Calculated properties

VNbTaN₃ [P3m1], [0001] axis strained by +3%, remaining dimensions unchanged
functional: LDA
energy difference ΔE with respect to the unstrained lattice: 22.00 meV atom⁻¹
stress along the uniaxial loading direction (positive for tension): 24.42 GPa

Co₃Ta [R3̄m], [0001] axis strained by +4.5%, remaining dimensions unchanged
functional: EAM (force field)
energy difference ΔE with respect to the unstrained lattice: 24.70 meV atom⁻¹
stress along the uniaxial loading direction (positive for tension): 13.76 GPa

alpha-Rh₂O₃, biaxial ε∥ = -0.75%, (101̄0) plane
functional: MACE-MPA-0+D3(BJ) (machine-learned potential)
energy difference ΔE with respect to the unstrained lattice: 1.145 meV atom⁻¹
mean biaxial stress (tension positive): -2.240 GPa

Si₈C₇Ge [Pm], biaxial ε∥ = -0.5%, (001) plane
functional: PET-OMAD-S (machine-learned potential)
energy difference ΔE with respect to the unstrained lattice: 0.748 meV atom⁻¹
mean biaxial stress (tension positive): -2.205 GPa

GeSnS₃Se [P3m1], biaxial ε∥ = -1.5%, (0001) plane
functional: PBE+D3(BJ)
energy difference ΔE with respect to the unstrained lattice: 4.776 meV atom⁻¹
mean biaxial stress (tension positive): -2.365 GPa

Hf2VSe6, sheet, +1% biaxial strain in its plane
functional: PET-OMat-S (machine-learned potential)
energy difference ΔE with respect to the unstrained lattice: 1.698 meV atom⁻¹
average in-plane stress σ2D (+ tensile, − compressive): 0.691 N/m

WNbTe₄, two-dimensional (2D) nanosheet, in-plane strain: +2%, biaxial
functional: r2SCAN
energy difference ΔE with respect to the unstrained lattice: 7.380 meV atom⁻¹
average in-plane stress σ2D (+ tensile, − compressive): 1.614 N/m

Co₅Fe₂ [I4/mmm], biaxial ε∥ = -1.5%, (001) plane
functional: PET-OMat-S (machine-learned potential)
energy difference ΔE with respect to the unstrained lattice: 2.734 meV atom⁻¹
mean biaxial stress (tension positive): -2.829 GPa

InSc₂YN₄ [Pmmm], biaxial ε∥ = +3%, (100) plane
functional: PBEsol
remark: doubtful
energy difference ΔE with respect to the unstrained lattice: 26.53 meV atom⁻¹

V₂CaAs₂ [P3̄m1], biaxial ε∥ = -0.75%, (0001) plane
functional: SevenNet-0 (machine-learned potential)
energy difference ΔE with respect to the unstrained lattice: 0.780 meV atom⁻¹
mean biaxial stress (tension positive): -0.869 GPa

SnHfSi₂O₈ [I4̄m2], -3.6% equibiaxial strain in (001), other strain components zero
functional: PBEsol
energy difference ΔE with respect to the unstrained lattice: 46.43 meV atom⁻¹
mean biaxial stress (tension positive): -21.08 GPa

wurtzite GaAs [P63mc], +0.75% uniaxial strain along [0001]
functional: PBE
energy difference ΔE with respect to the unstrained lattice: 0.449 meV atom⁻¹
stress along the uniaxial loading direction (positive for tension): 0.847 GPa

TlCuSe₂ [I4̄2d], biaxial ε∥ = +0.75%, (001) plane
functional: PBEsol
energy difference ΔE with respect to the unstrained lattice: 0.442 meV atom⁻¹
mean biaxial stress (tension positive): 0.398 GPa

24R-SiC, +3% equibiaxial strain in (0001), other strain components zero
functional: Tersoff (force field)
energy difference ΔE with respect to the unstrained lattice: 33.01 meV atom⁻¹
mean biaxial stress (tension positive): 15.95 GPa

cubic pyrochlore Sc₂Ge₂O₇, biaxial ε∥ = +1.6%, (111) plane
functional: rigid-ion Morse (force field)
energy difference ΔE with respect to the unstrained lattice: 4.329 meV atom⁻¹
mean biaxial stress (tension positive): 4.093 GPa

MnBaSb₂ [I4/mmm], [001] axis strained by +1.5%, remaining dimensions unchanged
functional: MACE-MPA-0 (machine-learned potential)
energy difference ΔE with respect to the unstrained lattice: 1.418 meV atom⁻¹
stress along the uniaxial loading direction (positive for tension): 0.983 GPa

SnGe₅N₈ [F4̄3m], +1.6% uniaxial strain parallel to [001]
functional: PET-MAD-S 1.6 (machine-learned potential)
energy difference ΔE with respect to the unstrained lattice: 1.793 meV atom⁻¹
stress along the uniaxial loading direction (positive for tension): 3.455 GPa

KCsTeCl₆ [F4̄3m], [110] axis strained by +2%, remaining dimensions unchanged
functional: PET-MAD-S 1.6 (machine-learned potential)
energy difference ΔE with respect to the unstrained lattice: 0.775 meV atom⁻¹
stress along the uniaxial loading direction (positive for tension): 0.392 GPa

VTiHfN₃ [P3m1], +1.6% equibiaxial strain in (101̄0), other strain components zero
functional: r2SCAN
remark: doubtful
energy difference ΔE with respect to the unstrained lattice: 9.926 meV atom⁻¹

zinc-blende GaN [F-43m], +1% biaxial strain in the (001) plane
functional: r2SCAN
energy difference ΔE with respect to the unstrained lattice: 1.889 meV atom⁻¹
mean biaxial stress (tension positive): 2.636 GPa

Si₃GeSn₂ [Imm2], +2% equibiaxial strain in (001), other strain components zero
functional: PBE
energy difference ΔE with respect to the unstrained lattice: 8.249 meV atom⁻¹
mean biaxial stress (tension positive): 2.537 GPa

W₂InAgO₈ [P2/c], biaxial ε∥ = -1.6%, (001) plane
functional: MACE-MPA-0 (machine-learned potential)
energy difference ΔE with respect to the unstrained lattice: 2.898 meV atom⁻¹
mean biaxial stress (tension positive): -2.242 GPa

AlInSc₂O₆ [R3], biaxial ε∥ = -2%, (0001) plane
functional: MACE-MPA-0 (machine-learned potential)
energy difference ΔE with respect to the unstrained lattice: 10.78 meV atom⁻¹
mean biaxial stress (tension positive): -7.728 GPa

In₂AsSb [P3m1], biaxial ε∥ = +3%, (0001) plane
functional: SevenNet-l3i5 (machine-learned potential)
energy difference ΔE with respect to the unstrained lattice: 12.72 meV atom⁻¹
mean biaxial stress (tension positive): 1.996 GPa

zinc blende ZnS, biaxial ε∥ = +0.8%, (001) plane
functional: Stillinger-Weber (force field)
energy difference ΔE with respect to the unstrained lattice: 0.654 meV atom⁻¹
mean biaxial stress (tension positive): 0.654 GPa

Si₂GeO₆ [C222], biaxial ε∥ = +1.2%, (100) plane
functional: PBEsol
energy difference ΔE with respect to the unstrained lattice: 1.993 meV atom⁻¹
mean biaxial stress (tension positive): 1.926 GPa

Ge₃Si₇ [Cm], +1.2% uniaxial strain parallel to [100]
functional: Tersoff (force field)
energy difference ΔE with respect to the unstrained lattice: 1.435 meV atom⁻¹
stress along the uniaxial loading direction (positive for tension): 1.829 GPa

GeSi₂ [C2/m], biaxial ε∥ = -3%, (001) plane
functional: PET-MAD-S 1.6 (machine-learned potential)
energy difference ΔE with respect to the unstrained lattice: 19.82 meV atom⁻¹
mean biaxial stress (tension positive): -5.209 GPa

NbBa₂ScO₆ [P4/mmm], biaxial ε∥ = -1.6%, (001) plane
functional: r2SCAN
energy difference ΔE with respect to the unstrained lattice: 8.810 meV atom⁻¹
mean biaxial stress (tension positive): -6.120 GPa

Cd₂STe [P4̄m2], biaxial ε∥ = +0.5%, (110) plane
functional: Stillinger-Weber (force field)
energy difference ΔE with respect to the unstrained lattice: 0.382 meV atom⁻¹
mean biaxial stress (tension positive): 0.419 GPa

2H-CuInO2 [P63/mmc], +1.2% biaxial strain in the (0001) plane
functional: PBE
energy difference ΔE with respect to the unstrained lattice: 2.178 meV atom⁻¹
mean biaxial stress (tension positive): 2.002 GPa

MoNb [Cmmm], biaxial ε∥ = +1.5%, (100) plane
functional: PET-OMat-S (machine-learned potential)
energy difference ΔE with respect to the unstrained lattice: 8.039 meV atom⁻¹
mean biaxial stress (tension positive): 5.021 GPa